Calculated properties

With ωB97X-D3(BJ), we obtain for the gas-phase reaction NH3 + Si(OH)3(Si(OH)3) → SiH(OH)3 + Si(OH)3(NH2) (second reactant: a molecular model of an oxygen vacancy, which is an Si-Si bond; surface modeled: silica) a length of the newly formed H–Si bond in the first product of 1.48 angstrom, a first-product Mayer bond order for the newly created H–Si bond of 0.96, a length of the newly formed Si–N bond in the second product of 1.70 angstrom, a MBO of the newly formed Si–N bond in product 2 of 1.23 and a Hirshfeld charge of the silicon atom in the second product of 0.54 e.